Calculated properties

According to r2SCAN, Ba3Gd4O9 (space group R32) has a theoretical density of 6.94 g cm⁻³, a signed distance to the hull of all other phases (positive above) of 33 meV per atom and an atomisation energy per atom of 6.34 eV/atom.
According to r2SCAN+rVV10, Ag5TiS4 (space group P-1) has a theoretical density of 6.18 g cm⁻³, a signed distance to the hull of all other phases (positive above) of 37 meV per atom and an atomisation energy per atom of 3.79 eV/atom.
According to r2SCAN, ScAl3O6 (space group Ia-3) has a theoretical density of 3.86 g cm⁻³, a signed distance to the hull of all other phases (positive above) of 117 meV per atom and an atomisation energy per atom of 6.51 eV/atom.
At the r2SCAN level, Cu3GaO6 (space group P21/c) shows a theoretical density of 5.31 g cm⁻³ and an atomisation energy per atom of 4.05 eV/atom.
At the r2SCAN+U level, LuNi7O8 (space group I4/mmm) shows a theoretical density of 7.59 g cm⁻³, a signed distance to the hull of all other phases (positive above) of 162 meV per atom and a total density of states (TDOS) at EF of 0.26 per eV per atom.
At the r2SCAN+U level, Sr2YMn2FeO9 (space group P3) shows a theoretical density of 5.70 g cm⁻³ and a signed distance to the hull of all other phases (positive above) of 13 meV per atom.
According to r2SCAN, Hf3Si5 (space group Cmcm) has a theoretical density of 8.41 g cm⁻³, a signed distance to the hull of all other phases (positive above) of 206 meV per atom, an atomisation energy per atom of 5.74 eV/atom and a total density of states (TDOS) at EF of 0.28 per eV per atom.
According to r2SCAN+rVV10, IrO3F (space group P-1) has a theoretical density of 6.93 g cm⁻³, a signed distance to the hull of all other phases (positive above) of 39 meV per atom, an atomisation energy per atom of 4.26 eV/atom and a total density of states (TDOS) at EF of 0.40 per eV per atom.
According to r2SCAN, rubidium ferrite (space group Pna21) has a theoretical density of 4.21 g cm⁻³ and an atomisation energy per atom of 4.56 eV/atom.
At the r2SCAN level, Nd2PdPb (space group P21/m) shows a theoretical density of 8.83 g cm⁻³, a signed distance to the hull of all other phases (positive above) of 106 meV per atom and a total density of states (TDOS) at EF of 0.90 per eV per atom.
According to r2SCAN+rVV10, YAl3Te6 (space group P21/c) (ISPIN = 1) has a theoretical density of 4.45 g cm⁻³ and an atomisation energy per atom of 3.87 eV/atom.
According to r2SCAN, In2GeO2 (space group P21) has a theoretical density of 5.37 g cm⁻³ and an atomisation energy per atom of 3.99 eV/atom.
At the r2SCAN level, VNiSb (space group P63/mmc) shows a theoretical density of 8.42 g cm⁻³, a signed distance to the hull of all other phases (positive above) of 74 meV per atom, an atomisation energy per atom of 4.14 eV/atom and a total density of states (TDOS) at EF of 0.91 per eV per atom.
According to r2SCAN+rVV10, VMoS4F (space group P-1) has a theoretical density of 3.85 g cm⁻³, a signed distance to the hull of all other phases (positive above) of 140 meV per atom and an atomisation energy per atom of 4.67 eV/atom.
According to r2SCAN+rVV10, TiNi2As2 (space group P-3m1) has a theoretical density of 7.08 g cm⁻³, an atomisation energy per atom of 4.72 eV/atom and a total density of states (TDOS) at EF of 0.858 per eV per atom.
According to r2SCAN, Mn3AlB (space group Pm-3m) has a theoretical density of 5.16 g cm⁻³, a signed distance to the hull of all other phases (positive above) of 154 meV per atom, an atomisation energy per atom of 4.07 eV/atom and a total density of states (TDOS) at EF of 0.44 per eV per atom.
According to r2SCAN, Mn4Ir2Ga2C (space group P4/mmm) has a theoretical density of 10.26 g cm⁻³, an atomisation energy per atom of 4.78 eV/atom and a total density of states (TDOS) at EF of 0.248 per eV per atom.
According to r2SCAN+rVV10, 2H-tungsten ditelluride has a theoretical density of 9.46 g cm⁻³ and an atomisation energy per atom of 4.55 eV/atom. Experiment gives WTe2 (orthorhombic, Pmn21) a density of 9.43 g/cm³ (298 K).
At the r2SCAN level, Fe5Al6Si2 (space group I-43m) shows a theoretical density of 4.99 g cm⁻³, a signed distance to the hull of all other phases (positive above) of 99 meV per atom, an atomisation energy per atom of 4.34 eV/atom and a total density of states (TDOS) at EF of 0.33 per eV per atom.
According to r2SCAN+rVV10, Cu2Zn3S4 (space group Cm) has a theoretical density of 4.49 g cm⁻³, a signed distance to the hull of all other phases (positive above) of 57 meV per atom and an atomisation energy per atom of 3.51 eV/atom.
According to r2SCAN, AlOsO4 (space group C2/m) has a theoretical density of 7.94 g cm⁻³ and an atomisation energy per atom of 5.86 eV/atom.
According to r2SCAN+rVV10, Hf2SnO6 (space group P21/c) has a theoretical density of 9.05 g cm⁻³, a signed distance to the hull of all other phases (positive above) of 34 meV per atom and an atomisation energy per atom of 6.96 eV/atom.
According to r2SCAN+rVV10, Pb2S (space group C2/m) has a theoretical density of 8.90 g cm⁻³, a signed distance to the hull of all other phases (positive above) of 42 meV per atom, an atomisation energy per atom of 3.50 eV/atom and a total density of states (TDOS) at EF of 0.21 per eV per atom.
At the r2SCAN level, TaRhZn (space group Cmcm) (no spin) shows a theoretical density of 12.91 g cm⁻³, an atomisation energy per atom of 5.21 eV/atom and a total density of states (TDOS) at EF of 0.87 per eV per atom.
At the r2SCAN+rVV10 level, Cr2NbN2 (space group P-3) shows a theoretical density of 6.60 g cm⁻³, a signed distance to the hull of all other phases (positive above) of 311 meV per atom, an atomisation energy per atom of 5.40 eV/atom and a total density of states (TDOS) at EF of 0.27 per eV per atom.
According to r2SCAN, dimanganese phosphide (space group P4/nmm) has a theoretical density of 6.12 g cm⁻³, a signed distance to the hull of all other phases (positive above) of -53 meV per atom, an atomisation energy per atom of 3.84 eV/atom and a total density of states (TDOS) at EF of 0.45 per eV per atom. In the lab, Mn2P (P-62m) shows a density of 6.333 g/cm³ (X-ray).
At the r2SCAN level, Ta2Mo2SiB6 (space group Cmmm) shows a theoretical density of 9.94 g cm⁻³, a signed distance to the hull of all other phases (positive above) of 94 meV per atom, an atomisation energy per atom of 6.81 eV/atom and a total density of states (TDOS) at EF of 0.29 per eV per atom.
According to r2SCAN+rVV10, Zr3CO4 (space group P21/m) has a theoretical density of 5.98 g cm⁻³, a signed distance to the hull of all other phases (positive above) of 90 meV per atom, an atomisation energy per atom of 7.65 eV/atom and a total density of states (TDOS) at EF of 0.04 per eV per atom.
According to r2SCAN, YI2 (space group I4/mmm) has a theoretical density of 5.42 g cm⁻³, a signed distance to the hull of all other phases (positive above) of 159 meV per atom, an atomisation energy per atom of 3.53 eV/atom and a total density of states (TDOS) at EF of 0.36 per eV per atom.
According to r2SCAN, BaB5O7N (space group P21) has a theoretical density of 4.51 g cm⁻³, a signed distance to the hull of all other phases (positive above) of 50 meV per atom and an atomisation energy per atom of 6.63 eV/atom.
At the r2SCAN+U level, BaMnCrO6 (space group P1) shows a theoretical density of 4.38 g cm⁻³ and a signed distance to the hull of all other phases (positive above) of 74 meV per atom.
At the PBEsol level, NbCrSn4 (space group F222) shows a theoretical density of 8.37 g cm⁻³, a signed distance to the hull of all other phases (positive above) of 60 meV per atom and a total density of states (TDOS) at EF of 0.59 per eV per atom.